{"formula": "Hf3CN2", "sg": "Fmmm", "xc": "PBE", "unit-cell parameter a [Å]": 4.567, "b lattice parameter [Å]": 4.568, "cell parameter along the c axis [Å]": 13.76, "crystal density [g/cm3]": 13.32, "average nearest-neighbour interatomic distance [Å]": 2.271, "average distance d_avg from Hf to the 6 nearest atoms [Å]": 2.287}
{"formula": "CdI2-type magnesium diiodide", "case": "2D sheet, thickness 1 layer", "xc": "PBE+D3", "E_vac − E_CBM [eV]": 2.74}
{"formula": "LiAg2Ga", "sg": "Fm-3m", "case": "Sn substituting for Ga, 1 in 8", "xc": "PBEsol", "substitutional energy [eV]": 0.14}
{"formula": "rock-salt InN", "sg": "Fm-3m", "case": "(001) surface, 11.6 Å film", "xc": "LDA", "remark": "doubtful", "density of states within about 0.2 eV of the Fermi energy [states/eV per atom]": 0.079}
{"formula": "CaSeO4", "sg": "I41/a", "case": "neutral Ca vacancy, 24-atom cell", "xc": "PBEsol", "mean radial shift ⟨Δr⟩ of the defect's first neighbours (negative if inward) [Å]": 0.037, "max. displacement of host atoms [Å]": 0.167}
{"formula": "α-caesium perrhenate(001)", "case": "7.3 Å thick film", "xc": "r²SCAN", "E_surf [J/m^2]": 0.14}
{"formula": "SrPd2BiP(110)", "sg": "I4mm", "case": "4.4 Å thick film", "xc": "r2SCAN+rVV10", "density of states within about 0.2 eV of the Fermi energy [states/eV per atom]": 0.509}
{"formula": "La3YAl4O12", "sg": "Im-3m", "xc": "PBE", "remark": "doubtful: it includes the strain energy of another functional's geometry", "enthalpy of formation [eV atom⁻¹]": -3.28}
{"formula": "ScCu3In2O6(010)", "sg": "C2/m", "case": "4.9 Å thick film", "xc": "PBE", "E_vac − E_CBM [eV]": 3.84}
{"formula": "Ti2MnCo", "sg": "P4/mmm", "xc": "PBE", "Hill-averaged shear modulus G_H [GPa]": 78.59, "Hill-averaged Young's modulus [GPa]": 205.5, "c11 [GPa]": 328.0, "c12 [GPa]": 105.8, "c13 [GPa]": 97.74, "c33 [GPa]": 339.5}
{"formula": "AlBN2", "sg": "P3m1", "case": "substitutional zinc impurity at the boron site, -1% biaxial strain in the (0001) plane, 1/9 doping", "xc": "PBEsol+D3", "calculated largest gap near E_F [eV]": 3.842, "calculated energy of the lowest unoccupied state relative to the highest occupied state [eV]": 0.000}
{"formula": "MnNiAl2(110)", "sg": "P4/mmm", "case": "7.9 Å thick film", "xc": "LDA", "remark": "doubtful: it includes the strain energy of another functional's geometry", "E_surf [J/m^2]": 2.19}